r2SCAN+rVV10 gives a gain peak (mostly the antisymmetric Si-O stretch of O bonded to two Si) in the infrared difference spectrum (after less before, reacting groups only, field normal to the surface, 20 cm-1 line width) of the step O-H* + SiMe3Cl → O-SiMe2Cl* + CH4 on amorphous SiO2 with 4.1 OH per nm² (1.5 nm² cell) (remark: not checked against measurements; one small patch, and a learned potential made the glass; the product may have lower forms) an IR intensity gained per cell (single-line equivalent at equal height) of 220 km/mol.

r2SCAN + Landauer transport predicts that about 10 Å of melt-quenched Ti3SiN4 sandwiched between fcc Rh(111) contacts (mean of 3 small samples, listed from the bottom up, close-packed rows parallel, the two leads aligned) (remark: this method missed its lab check on sharp joins of pure metals; a learned potential made the glass) has a resistance–area product (RA) of 12.2 fΩ m².

HSE06 hybrid DFT predicts that substitutional N complexed with substitutional Al in Si (ground-state configuration in each charge state) has a relaxation volume ΔV_rel of the 0 charge state of -22.6 Å3, a rate of change of formation energy with (001) in-plane biaxial tensile strain at charge 0 of 174 meV/%, a strain sensitivity of the defect formation energy under [110] uniaxial tensile stress, signed minimum over orientations (q = 0) of 77 meV/% and a highest slope of formation energy vs. tensile strain among defect orientations, uniaxial stress along [110], charge 0 of 86 meV/%.

transition-state theory on ωB97M-V//r2SCAN+rVV10 with a CCSD(T) cluster correction gives the reaction P(SiH3)3(g) + Cl* → P(SiH3)2* + SiH3Cl(g) (exchange with a surface group; the two bonds swap partners) at a surface Ge atom next to Si on Si(001)-(2×1)-Cl surface (surface cell area 2.36 nm²) (remark: not checked against measurements) a log10(k/s⁻¹) from the adsorbed state at 800 °C of 5.2 and a log10(k/s⁻¹) from the adsorbed state at 1000 °C of 5.9.

r2SCAN ΔSCF gives a Zn atom (neighbours O at 1.93, 1.96, 1.99 and 2.02 Å; nearest metal Zn at 2.76 Å) in amorphous InGaZnO_x (In/Ga/Zn molar ratio 5/1/6) (melt-quench model no. 3, without defects) (remark: not checked against measurements; a learned potential made the glass) a Zn 2p core-level binding energy shift relative to the Zn average in the defect-free film of -0.09 eV.

rev-vdW-DF2//r2SCAN+rVV10 predicts that the reaction [C4H9O3P]H* + MoO2Cl2 → [C4H9O3P]MoO2Cl* + HCl at a full inhibitor layer of butylphosphonic acid (bound by BuPO3H2 + OH* → PC4H10O3* + H2O; 3.3 per nm²) on amorphous HfO2 with 6.7 OH per nm² (1.19 nm² cell) (remark: not checked against measurements; an unconfirmed saddle; one patch of a glass that a learned potential made) has an ETS relative to the separated reactants of 0.27 eV and an energy barrier with respect to the adsorbed state of 0.78 eV.

r2SCAN + Landauer transport gives the Σ17 (334)[1-10] symmetric tilt grain boundary in fcc Al (remark: this method missed its lab check) a resistance–area product (RA) of 0.329 fΩ m², a mean electron reflectance of 31.5 % and a Landauer conductance per unit area of 0.9582 ×10¹⁵ S/m².

ωB97X-D3(BJ) predicts that the gas-phase ligand exchange SiBr4 + AlCl3 → SiBr3Cl + AlBrCl2 has an entropy of the singlet transition state relative to the separated reactants at 298 K and 1 bar of -168.4 J/(mol K) and a zero-point vibrational energy contribution to the enthalpy of activation from separated reactants along the singlet path of 1.8 kJ/mol.

HSE06 on r2SCAN geometries gives a Zn atom (bonded to 4 O; 3.40 Å from the defect) at an O vacancy (charge 0; the missing O was bonded to 1 In, 1 Ga and 1 Zn; nearest metals Ga at 1.5 Å, In at 1.7 Å, Zn at 2.3 Å, In at 3.2 Å and Zn at 3.4 Å) in amorphous InGaZnO_x (In/Ga/Zn molar ratio 4/2/3) (remark: such values missed their lab check; a learned potential made the glass) a ⁶⁷Zn NQCC (C_Q) of -22.6 MHz.

DD-r2SCAN predicts that Ge substituting for Zn in zinc-blende ZnS [F-43m] (ground-state configuration in each charge state) (remark: not checked against measurements) has an E(0/+) - E_VBM of 1.94 eV, a pressure derivative of the (+1/0) level position above the valence-band maximum of 26 meV/GPa and a pressure coefficient of EC − ε(+1/0) of 36 meV/GPa.

HSE06 hybrid DFT predicts that O at an interstitial site in 4H-SiC (4H polytype, charge -1, spin 1/2, about Cs symmetry, nucleus: C with 4 Si at 1.89 to 1.90 Å, 3.52 Å from the atom with the most spin, mean of 2 alike) (remark: this charge is never the stable one; probably depends on the cell's size) has an isotropic HFCC for ¹³C of 40.8 MHz, a ¹³C anisotropic hyperfine parameter b (A∥ = a + 2b) of 0.13 MHz, a local spin population from Voronoi analysis of 0.008 electrons and a s-orbital spin population in the atom's PAW sphere of 0.005 electrons.

harmonic transition-state theory on r2SCAN+rVV10//rev-vdW-DF2 predicts that the reaction Mo(acac)* → Mo(CH3C(O)CHC(CH2)O)* + H* on Mo(321) (acac: acetylacetonate) (remark: the same calculation in rev-vdW-DF2 missed its lab check on barriers) has a log10(kf/s⁻¹) at 200 °C of 8.7, a log10(kf/s⁻¹) at 300 °C of 9.4, a log10(kf/s⁻¹) at 400 °C of 9.9 and a common logarithm of the rate constant of the back reaction in s⁻¹ per site, at 300 °C and unit coverages of 1.7.

r2SCAN meta-GGA predicts that an O atom (bonded to 1 In, 1 Ga and 1 Zn at 1.83 to 2.19 Å) in amorphous InGaZnO_x (In/Ga/Zn molar ratio 1/3/2) (melt-quench model no. 5, without defects) (remark: such values missed their lab check; a learned potential made the glass) has an electric quadrupole coupling constant C_Q of the O-17 nucleus of 5.87 MHz and a η (EFG) of 0.37.

B2GP-PLYP-D3(BJ)//ωB97X-D3(BJ) predicts that the gas-phase dissociative ionization e⁻ + ZnMe(NMe2) → ZnMe⁺ + NMe2 + 2 e⁻ (remark: not checked against measurements) has a 0 K thermochemical threshold energy of 10.21 eV.

rev-vdW-DF2 gives the Al/Ni-terminated (110) face of NiAl with one iridium atom substituted at a top-layer aluminum site a height of Ir relative to the top atomic plane of the clean surface of -0.14 Å, a shift of Ir from its lattice site of 0.14 Å, a distance from the iridium atom to its nearest nickel neighbor of 2.54 Å, a distance from the iridium atom to its nearest aluminum neighbor of 2.69 Å, a net charge on iridium (Bader partitioning) of -1.16 e and a largest shift in a host atom's position of 0.19 Å.

scalar-relativistic r2SCAN gives a free pair of neutral mercury atoms (lowest electronic state found, classical scattering by the repulsive part of the potential, Hg striking Hg at rest, by laboratory energy) (remark: not checked against measurements) a Sn at 200 eV of 629 eV Å², a Sn at 600 eV of 1240 eV Å², a Sn at 2000 eV of 2420 eV Å² and a Sn at 6000 eV of 4190 eV Å².

ωB97M-V without VV10//ωB97X-D3(BJ) predicts that gaseous WI6 (name: tungsten hexaiodide) has an electric dipole moment of 0.03 D.

LAK on r2SCAN+rVV10 geometries gives As-doped 2H-MoSe2 (P63/mmc, 6.25% of Se sites substituted, 2.0×10²¹ cm⁻³) (layered bulk, periodic dopants (q = 0), undoped r2SCAN+rVV10 cell, w/o SOC) (remark: not checked against measurements) a ratio of doped to pristine band group velocity at the Fermi level, with supercell folding corrected for of 0.93, an unfolded-band spectral weight at kF of 80 %, an As band character at EF of 3.5 % and a fraction of the band on the replaced host atom prior to doping, at the Fermi surface of 1.6 %.

r2SCAN meta-GGA gives Ru adatom on bcc W(110), one per surface cell (slab supercell with a 114 Å² surface area per side) an average interfacial W-Ru bond length (added atoms to substrate) of 2.61 Å.

rev-vdW-DF2 gives the H penetration TS at CoSi2(110) (Co/Si-terminated) (1.2 × 10¹⁴ H atoms/cm², between the preferred subsurface site in the top 2.15 Å and the preferred site 2.15–4.3 Å deep) a H vib. freq. (fixed host, lower of 2 modes ⊥ to path) of 1261 cm^-1 and a higher of the two H vibrational frequencies perpendicular to the path (host atoms fixed) of 1398 cm^-1.

HSE06-D3(BJ)//r2SCAN+rVV10 predicts that the reaction N-SiH2(NEt2)* + N → N-SiH2(NEtCHMe)* + NH (hydrogen abstraction by a radical; following N-H* + SiH2(NEt2)2 → N-SiH2(NEt2)* + HNEt2; the grafted Si is bonded to one NH of the surface) on β-phase Si3N4(0001) at coverages of 6.0 NH2 nm⁻² and 6.0 NH nm⁻² (1.50 nm² surface cell) (remark: not checked against measurements; no other adsorption site was searched) has an adsorption energy prior to reaction (negative values indicate binding) of -0.01 eV.

r2SCAN+rVV10 gives H2S on hydroxylated wurtzite ZnO (10-10) with 3.0 on-top OH, 3.0 bridging OH and 3.0 co-adsorbed H2O molecules per nm² (adsorbed without dissociation, 0.75/nm²) (remark: not checked against measurements; at best metastable, as a reacted form is lower in r2SCAN+rVV10) an E_ads (negative for stable adsorption) of -0.40 eV.

r2SCAN meta-GGA predicts that the (111) nanotwin three interplanar spacings thick in cubic As1 B1 [F-43m] (both boundaries taken together, periodic images 50 Å apart) (remark: not checked against measurements; a shift away from the gap comes only from the repetition) has a calculated bandgap narrowing of -0.006 eV, a ΔE_VBM (E_VBM minus that of the perfect crystal) of 0.034 eV and a CBM shift relative to the perfect crystal of 0.041 eV.

ωB97M-V/SMD//B3LYP-D4 gives the reaction Si(OH)3-OAl(OH)2(H2O) + HF + H3O⁺ (aqueous Si–O cleavage, Al silicate cluster model) (reactants plus 3 explicit H2O, preformed etchant complex conc. 1 M, associative mechanism) (remark: this method missed its lab check; the change with temperature is unreliable; the metal has fewer neighbors than in many solids, so may react far more easily than its film; the metal may hold too few waters; forms with a further bridge, which can be much lower, were left out) a Gibbs free energy of activation ΔG‡ at 80 °C for the greatest climb from the reactants or any previously reached minimum of 62.7 kJ/mol and a base-10 logarithm of the per-bond Eyring rate in s⁻¹ at 80 °C and a pre-associated etchant concentration of 1 mol L⁻¹ of 3.6.

PBEsol ΔSCF on r2SCAN+rVV10 geometries gives a surface Al atom (bonded to 4 O; 2.4 Å below the adsorbate-free surface's top heavy atom) beside reacted HfCl4 (split into Cl3Hf (on Al and O) and Cl (on Al)) on clean amorphous Al2O3 (0.90 nm⁻² coverage) (remark: its lab check passed, but had no case like this; one small patch, and a learned potential made the glass; its calibration, in a metal, may not carry over; other products may be lower) an Al 2p3/2 core-level binding energy (CLBE, from the surface's pre-adsorption vacuum level, aligned to one measured peak) of 80.18 eV.

r2SCAN meta-GGA predicts that Mo at an interstitial site in Al1 N1 (charge state q = 0) has a Mo-N bond length (3 nearest N atoms) of 2.21 Å, a Mo–N stretching force constant for the 3 nearest N neighbors of 12.7 eV/Å², a Mo-Al bond length (3 nearest Al atoms) of 2.26 Å, a Mo–Al stretching force constant for the 3 nearest Al neighbors of 15.1 eV/Å², a 4th to 6th shortest Mo–N interatomic distance of 2.32 Å and a radial spring constant between molybdenum and the 4th to 6th closest nitrogen atoms of 6.1 eV/Å².

scalar-relativistic CCSD(T) predicts that a two-atom system of uncharged Mn and Bi in free space (lowest-energy state found, with respect to the isolated atoms) (remark: not checked against measurements) has an interatomic potential at 0.45 Å of 3642.1 eV, an interatomic potential at 0.5 Å of 2646.6 eV, an interatomic potential at 0.6 Å of 1437.0 eV, an interatomic potential at 0.7 Å of 813.0 eV, an interatomic potential at 0.8 Å of 487.5 eV and an interatomic potential at 0.9 Å of 307.3 eV.

rev-vdW-DF2 gives O adatom on Ru(0001) precovered with 10.1 O atoms per nm² (1.59 nm² surface supercell) a q_Bader(ads) of -0.75 e, a Δφ on adsorption of 0.05 eV and an upper end of the adsorbate's harmonic vibrational spectrum of 584 cm^-1.

ωB97M-V//ωB97X-D3(BJ) predicts that gaseous AsI (name: arsenic monoiodide) (remark: not checked against measurements) has an IE_v of 8.49 eV, an adiabatic IP of 8.43 eV and an adiabatic electron affinity of 1.53 eV.

scalar-relativistic r2SCAN gives a two-atom system of uncharged He and Be in free space (lowest electronic state found, unrestricted calculation) a number of excess majority-spin electrons at a distance of 0.05 Å of 2, a number of excess majority-spin electrons at a distance of 0.07 Å of 2, a number of excess majority-spin electrons at a distance of 0.1 Å of 2, a number of excess majority-spin electrons at a distance of 0.125 Å of 2, a number of excess majority-spin electrons at a distance of 0.15 Å of 0.00 and a number of excess majority-spin electrons at a distance of 0.2 Å of 0.00.

harmonic transition-state theory on r2SCAN+rVV10//rev-vdW-DF2 gives the reaction Al(CH3CH(CH2)CH3)3* → Al(CH3CH(CH2)CH3)2* + CH3CH(CH2)CH3* on Al-terminated Al3Ti(110) (remark: the same calculation in rev-vdW-DF2 missed its lab check on barriers) a log10(kf/s⁻¹) at 200 °C of 12.2, a log10(kf/s⁻¹) at 300 °C of 12.3, a log10(kf/s⁻¹) at 400 °C of 12.3, a common logarithm of the rate constant of the back reaction in s⁻¹ per site, at 300 °C and unit coverages of 7.7 and a base-10 logarithm of the reactive sticking coefficient at 300 °C of 0.0.

detailed balance with unit sticking on optB88-vdW//rev-vdW-DF2 gives CH3CCH on the mixed aluminum/iridium-terminated IrAl (110) surface (remark: the same calculation in rev-vdW-DF2 missed its lab check on binding energies) a log10 of the thermal desorption rate constant k_des in s⁻¹ at 200 °C of -8.7, a log10 of the thermal desorption rate constant k_des in s⁻¹ at 300 °C of -4.2 and a log10 of the thermal desorption rate constant k_des in s⁻¹ at 400 °C of -1.0.